| Formula | Space group | System | Functional | Remark | Result |
|---|---|---|---|---|---|
| Ag2CdGeTe3Se | Cm | - | r2SCAN+rVV10 | - | root-mean-square displacement of Ag along one axis at 0 K 0.057 Å; root-mean-square displacement of Cd along one axis at 0 K 0.051 Å; root-mean-square displacement of Ge along one axis at 0 K 0.044 Å; root-mean-square displacement of Te along one axis at 0 K 0.044 Å; root-mean-square displacement of Se along one axis at 0 K 0.047 Å |
| MnPtGa | P-62m | - | r2SCAN with spin–orbit coupling | - | magnetic anisotropy energy density 2.18 MJ/m³; MAE 0.62 meV per magnetic atom; magnetic anisotropy field HK 5.3 T; hardness parameter κ 1.59; theoretical (BH)_max 216 kJ/m³ |
| Sc2Co2Cu | P4/mbm | - | r2SCAN meta-GGA | - | elastic tensor component C33 123 GPa; elastic tensor component C66 34.2 GPa |
| CaLa2Ru | R3m | - | r2SCAN meta-GGA | - | density of states at the Fermi energy 0.58 per eV per atom; band-structure Sommerfeld coefficient γ_band 5.44 mJ/(mol K²) |
| Bi4SiSe7 | P-3m1 | Bi vacancy, site 2d at 1/3 2/3 0.15 | r2SCAN+rVV10 with HSE06 band edges | further charges may be stable; By its imaginary polar vibration the perfect crystal would distort at 0 K, and these numbers are for the undistorted form | transition level ε(+1/0) measured from the VBM 0.29 eV |
| Ba6IrS2I3 | C2/m | - | r2SCAN+rVV10 | - | nearest-neighbour Ba–Ir distance 3.03 Å; nearest-neighbour Ba–S distance 3.17 Å; nearest-neighbour Ba–I distance 3.61 Å |
| MnAuBr4 | P-1 | - | r2SCAN+U+rVV10 | - | electron density-of-states effective mass 3.2 m_e; conduction-band effective DOS at room temperature 1.4e+20 cm^-3; spacing of the two lowest conduction bands in the spin channel of the CBM 0.00 eV; hole mass 2.2 m_e; hole DOS effective mass 5.0 m_e; VB effective density of states at room temperature 2.8e+20 cm^-3 |
| SrIrZn2 | R3m | - | r2SCAN meta-GGA | - | Vzz(Ir) 18.5 ×10²¹ V/m²; iridium electric field gradient (EFG) asymmetry parameter 0.00 |
| LaMgPt2Zn2 | P-3m1 | - | r2SCAN meta-GGA | - | Vzz(Pt) 20.5 ×10²¹ V/m²; platinum electric field gradient (EFG) asymmetry parameter 0.00 |
| LiNd2Si2 | P4/mbm | - | r2SCAN meta-GGA | - | Vzz(Li) 0.09 ×10²¹ V/m²; lithium electric field gradient (EFG) asymmetry parameter 0.00; magnitude of the Li quadrupole coupling constant 0.091 MHz; highest ν_NQR(Li) 0.046 MHz; Vzz(Si) 1.90 ×10²¹ V/m²; silicon electric field gradient (EFG) asymmetry parameter 0.78 |
| Au(111) on B-ended ZrB2(0001) (aluminium diboride structure) | - | - | r2SCAN+rVV10 | - | adhesion work (no more than twice the surface energy of the metal) 2.07 J/m2 |
| Y2Au6Zn | P-3m1 | - | r2SCAN meta-GGA | - | magnitude of the Zn quadrupole coupling constant 0.194 MHz; highest ν_NQR(Zn) 0.058 MHz |
| Sc2IrIn8 | P4/mmm | 193Ir Mössbauer effect | r2SCAN meta-GGA | - | ΔEQ(Ir) 0.87 mm/s; Vzz(Ir) 5.65 ×10²¹ V/m²; iridium electric field gradient (EFG) asymmetry parameter 0.00 |
| magnesium metasilicate orthopyroxene | - | p-type conduction | HSE06 hybrid DFT | The holes are so heavy that they may hop rather than move in bands, which the calculation assumes | Seebeck coefficient at room temperature and a carrier concentration of 1e+18 cm⁻³ 724 μV K⁻¹; Seebeck coefficient at room temperature and a carrier concentration of 1e+19 cm⁻³ 526 μV K⁻¹; Seebeck coefficient at room temperature and a carrier concentration of 1e+20 cm⁻³ 328 μV K⁻¹; Seebeck coefficient at room temperature and a carrier concentration of 1e+21 cm⁻³ 133 μV K⁻¹ |
| LaFeRhGe2 | I-4m2 | - | r2SCAN with spin–orbit coupling | - | magnetic anisotropy energy density 0.11 MJ/m³; MAE 0.066 meV per magnetic atom |
| Cu2HgGeSe2S2 | Fmm2 | p-type conduction | HSE06 with spin–orbit coupling | - | peak τ-scaled power factor σS²/τ at room temperature 13 ×10¹⁰ W/(m K² s); peak τ-scaled power factor σS²/τ at 600 K 41 ×10¹⁰ W/(m K² s); peak τ-scaled power factor σS²/τ at 900 K 71 ×10¹⁰ W/(m K² s) |